DFT-r2SCAN predicts that an In atom (bonded to 7 O; 3.80 Å from the defect) at an O vacancy holding one H (charge -1; as H on metal; the missing O was bonded to 1 In and 2 Ga; nearest metals Ga at 1.7 Å, Ga at 1.9 Å, In at 1.9 Å, In at 3.2 Å and In at 3.3 Å) in amorphous In-Ga mixed oxide with a molar In-to-Ga ratio of 2:1 (remark: such values missed their lab check, which had only other elements; a learned potential made the glass; it may ionize in a larger cell; metals trap two of the electrons, and in HSE06 such forms are almost never as stable as charge +1) has a ¹¹⁵In C_Q of 153 MHz and an electric-field-gradient (EFG) asymmetry η of 0.04.

r2SCAN with semicore states gives an In atom (bonded to 6 O at 2.07 to 2.43 Å) in amorphous In-Ga mixed oxide with a molar In-to-Ga ratio of 3:1 (defect-free, quenched sample 5) (remark: such values missed their lab check, which had only other elements; a learned potential made the glass) a ¹¹⁵In C_Q of 374 MHz.